First-principles data

The reaction O-InMe2* + N2O → O-InMe(OMe)* + N2 (oxidant's insertion; following O-H* + InMe3 → O-InMe2* + CH4; the grafted In is bonded to one O and one OH of the surface) on (101) face of α-cristobalite (SiO2) bearing 4.9 single silanols (≡Si–OH) per square nanometre (1.63 nm² cell) was studied in HSE06-D3(BJ)//r²SCAN+rVV10, where its calculated pre-reaction bandgap of the thin slab with surface states included equals 5.89 eV, its energy of the slab's highest occupied state with respect to vacuum prior to reaction equals -7.14 eV, its pre-reaction slab LUMO (vs. vacuum) equals -1.25 eV, its calculated energy gap of the thin slab including surface states at the reaction's saddle point equals 3.13 eV, its calculated gap between the highest occupied and lowest unoccupied levels of the reacted thin slab (surface states included, any gaseous product removed) equals 5.98 eV and its E_HOMO − E_vac of the slab after the reaction step with any gaseous product removed equals -7.32 eV.
The reaction Si-H* + Si2Cl6 → Si-Si(SiCl3)Cl2* + HCl (ligand exchange on a hydrogen-ended surface; SiCl3 = trichlorosilyl) on Si(110) with each surface Si atom capped by one hydrogen atom (1.25 nm² cell) was studied in HSE06-D3(BJ)//r²SCAN+rVV10 (remark: its k-points omit Γ, so the gap may be too wide), where its calculated pre-reaction bandgap of the thin slab with surface states included equals 2.51 eV, its energy of the slab's highest occupied state with respect to vacuum prior to reaction equals -5.53 eV, its pre-reaction slab LUMO (vs. vacuum) equals -3.02 eV, its calculated energy gap of the thin slab including surface states at the reaction's saddle point equals 2.32 eV, its calculated gap between the highest occupied and lowest unoccupied levels of the reacted thin slab (surface states included, any gaseous product removed) equals 2.48 eV and its E_HOMO − E_vac of the slab after the reaction step with any gaseous product removed equals -6.04 eV.
Within HSE06-D3(BJ)//r²SCAN+rVV10, the etch step (*N)2(*NH)SiF + HF(g) + HF(g) → (*N)2SiF2···*NH2 + HF(g) (HF adding across the Si-N back bond (to *NH), with a second HF as the proton's relay) on amorphous Si3N4 surface with 4.3 F/nm² and 4.3 NH/nm² (at the Si that starts bonded to F at 1.59, N at 1.69, N at 1.80 and N at 1.84 Å, 1.16 nm² cell) (remark: one patch of a glass that a learned potential made; one site of one small amorphous model; the surface is metastable, as it has a lower form) is found to have a calculated pre-reaction bandgap of the thin slab with surface states of 4.97 eV, an energy of the highest occupied state of the initial slab, referenced to vacuum of -6.93 eV and an E_LUMO (slab, before reaction, vs. vacuum) of -1.96 eV.